a single Ru adatom at a B step (with a triangular microfacet) of Re(0001) was studied in transition-state theory on PBEsol with r²SCAN+rVV10's prefactor (remark: the same calculation in r2SCAN+rVV10 missed its lab check on barriers), where its rate per path of hopping on the terrace (25 °C) equals 7700 s⁻¹, its rate per path of hopping on the terrace (100 °C) equals 430000 s⁻¹, its rate per path of hopping on the terrace (250 °C) equals 4.3e+07 s⁻¹ and its rate per path of hopping on the terrace (400 °C) equals 5.5e+08 s⁻¹.